Simulation summary

* Pt2Si [I4/mmm], free-standing 0.7 nm thick (001) film, 5 atomic layers, both faces Si-terminated, 300 K, current along [010]: RPBE on rescaled r²SCAN geometries (remark: not checked against measurements) ballistic conductance per width (Fermi level shifted by -0.2 eV) 5.51 G₀/nm, ballistic conductance per width (Fermi level shifted by -0.1 eV) 5.74 G₀/nm, ballistic conductance per width (Fermi level shifted by +0.1 eV) 5.53 G₀/nm, ballistic conductance per width (Fermi level shifted by +0.2 eV) 5.42 G₀/nm